Calculated properties

PdAuSn8 (space group C222), +2% biaxial strain in the (001) plane, other dimensions held; DFT (PBE) (remark: doubtful); energy relative to the unstrained cell 7.397 meV/atom
rock-salt PbS, +2.25% biaxial strain in the (001) plane, other dimensions held; MACE-MPA-0 (machine-learned potential); energy relative to the unstrained cell 10.32 meV/atom; mean in-plane stress, positive in tension 2.513 GPa